| formula | symmetry | case | theory | remark | work function [eV] | experiment |
|---|---|---|---|---|---|---|
| V4Mo5 | C2/m | (110) surface, 3.7 Å film | DFT-PBEsol | - | 4.28 | - |
| calcium platinum silicide CaPtSi | P2₁3, No. 198 | (001) facet, 9.5 Å slab | DFT-PBEsol | - | 3.84 | - |
| Pd-Au compound Pd₄Au₃ | Immm, No. 71 | (010) facet, 9.9 Å slab | HISS | - | 5.22 | - |
| Sc-Zr-Ru compound Sc₄ZrRu₅ | P4/mmm, No. 123 | (110) facet, 4.5 Å slab | r2SCAN+SOC | - | 3.90 | - |
| Ba-Au compound BaAu₂ | I4₁/amd, No. 141 | (110) facet, 9.4 Å slab | DFT-PBEsol | - | 2.85 | - |
| Sc-Ru-In compound ScRuIn | - | thin film exposing the (101̄0) face, slab thickness of about 11 Å, surface indexed in the ordered cell | v2-sregTM | - | 4.28 | - |
| Mg-Au-Ga compound MgAu₂Ga | P6₃/mmc, No. 194 | (101̄0) facet, 7.6 Å slab | DFT-PBEsol | - | 4.43 | - |
| V2FePt3 | Cmmm | (010) surface, 11.3 Å film | DFT-r2SCAN | not the ground state; doubtful: the run may have ended in a false, metastable or unconverged electronic or spin state | 4.53 | - |
| W-Mo compound W₄Mo₃ | C2/m, No. 12 | (110) facet, 8.6 Å slab | DFT-r2SCAN | - | 4.54 | - |
| zirconium tantalum germanide Zr₂Ta₃Ge₄ | P2₁/c, No. 14 | (100) facet, 13.0 Å slab | MS-PBEl | - | 4.42 | - |
| Pd-Ni-Au compound Pd₂NiAu | R3̄m, No. 166 | (101̄0) facet, 6.4 Å slab | DFT-HSE06 | - | 4.80 | - |
| Y₃Ag₃Si₂Ge | P6̄2m, No. 189 | (101̄0) facet, 12.1 Å slab | DFT-HSE06 | - | 2.74 | - |
| Ru-Co-Ni-Al compound RuCoNiAl | - | thin film exposing the (100) face, around 7 Å in thickness | DFT-PBEsol | - | 4.68 | - |
| La-Co-Ga compound La₃Co₂Ga₃ | C2/m, No. 12 | (010) facet, 4.4 Å slab | DFT-r2SCAN | - | 2.59 | - |
| potassium strontium antimonide KSrSb | P6₃/mmc, No. 194 | (101̄0) facet, 10.0 Å slab | SCAN+rVV10 | - | 3.64 | - |
| zirconium carbide Zr₂C | R3̄m, No. 166 | (112̄0) facet, 8.3 Å slab | MS0 | - | 2.97 | - |
| Hf2ZnIn | P4/mmm | (110) surface, 6.4 Å film | HISS | - | 3.92 | - |
| Cr3Pd7 | C2/m | (110) surface, 14.9 Å film | DFT-r2SCAN | not the ground state | 4.62 | - |
| Ta-Nb-Mo compound TaNb₂Mo₃ | Cmmm, No. 65 | (010) facet, 9.2 Å slab | BLYP | - | 3.76 | - |
| MgY4Zn2Al | R-3m | (10-10) surface, 7.3 Å film | DFT-PBEsol | - | 3.35 | - |
| Ta-Nb compound Ta₆Nb | R3̄, No. 148 | (112̄0) facet, 12.3 Å slab | DFT-HSE06 | - | 4.17 | - |
| lanthanum antimonide La₂Sb | P4/nmm, No. 129 | (101) facet, 16.4 Å slab | HSE03 | - | 2.49 | - |
| V-Fe-Pt compound VFe₂Pt₃ | - | thin film exposing the (110) face, thickness ≈ 8 Å, indexed as {110} in the underlying tetragonal cell | BEEF-vdW | - | 5.05 | - |
| Pt-Au compound Pt₂Au | P3̄m1, No. 164 | (0001) facet, 7.0 Å slab | rVV10+SOC | - | 6.07 | - |
| Ga2Sn2Bi | P4/mbm | (100) surface, 4.3 Å film | DFT-PBEsol | - | 4.22 | - |
| V3PN | Cmcm | (110) surface, 5.9 Å film | DFT-PBEsol | - | 3.92 | - |
| Sc4RhAu2Ag | R-3m | (10-10) surface, 6.8 Å film | DFT-HSE06 | - | 3.39 | - |
| nickel silicide NiSi | Pmmn, No. 59 | (100) facet, 8.8 Å slab | WC | - | 4.82 | NiSi (Pnma): work function = 4.82 eV |
| Hf-Ni-Au-Al compound HfNiAuAl | P3̄m1, No. 164 | (101̄0) facet, 11.0 Å slab | DFT-PBEsol | - | 4.03 | - |
| Zr2ZnIn | Pmmm | (110) surface, 7.4 Å film | DFT-PBEsol | - | 4.16 | - |
| Y-Zr-Bi compound YZrBi | P4/nmm, No. 129 | (100) facet, 8.6 Å slab | DFT-r2SCAN | - | 3.66 | - |
| Ag-Al compound AgAl₇ | R3̄m, No. 166 | (112̄0) facet, 4.3 Å slab | DFT-r2SCAN | - | 4.26 | - |